B2 ScRu (space group Pm-3m), (110) surface; RPA, on RPBE's structures; E_ads^RPA(CO): -2.07 eV
Ta2N (space group P-31m), (10-11) surface; RPA, on RPBE's structures; E_ads^RPA(CO): -3.30 eV
BaPd2Sb (space group Pnma), (100) surface, sites: 1; RPA, on RPBE's structures; E_ads^RPA(CO): -0.80 eV
shandite-type Ni3In2S2(0001); RPA, on RPBE's structures; E_ads^RPA(CO): -0.35 eV
MoAlB MAB phase(010) (space group Cmcm, #63), sites: 2; the study of adsorption in the RPA (on RPBE's orbitals and r²SCAN's structures); E_ads^RPA(CO): -1.55 eV
TaNb2Au(001) (space group Cmmm, #65); RPA, on RPBE's structures; E_ads^RPA(CO): -0.88 eV
Pr2NiIr3 (space group R-3m), (0001) surface; RPA, on RPBE's structures; E_ads^RPA(CO): -2.09 eV
Nb3GaSi(001) (space group Pmc2_1, #26), sites: 2; RPA, on RPBE's structures; E_ads^RPA(CO): -2.35 eV
SrSnP(001) (space group P4/nmm, #129); RPA, on RPBE's structures; E_ads^RPA(CO): -0.20 eV
Zr4AlSnC2(0001) (space group P-6m2, #187); RPA, on RPBE's structures; E_ads^RPA(CO): -2.54 eV
B2 HfRu(110); RPA, on RPBE's structures; E_ads^RPA(CO): -1.89 eV
Zr4N3 (space group C2/m), (31-1) surface; RPA, on RPBE's structures; E_ads^RPA(CO): -3.34 eV
Tb3Be2Ge4(001) (space group C2/m, #12); RPA, on RPBE's structures; E_ads^RPA(CO): -0.54 eV
Ti4CO(001) (space group I-4m2, #119), sites: 2; RPA, on RPBE's structures; E_ads^RPA(CO): -3.27 eV
MgNi2Si2(001) (space group I4/mmm, #139), sites: 2; RPA, on RPBE's structures; E_ads^RPA(CO): -0.31 eV
Ba2PdZn (space group R3m), (0001) surface; RPA, on RPBE's structures; E_ads^RPA(CO): -0.41 eV